{"formula": "Tl2PBi", "sg": "I-42d", "case": "+1.5% shear strain between [001] and [110]", "xc": "r2SCAN", "⟨d_NN⟩ [Å]": 2.725, "shortest Tl–neighbor distance in the first coordination shell [Å]": 2.646, "maximum first-shell Tl–neighbour separation r_max [Å]": 2.975}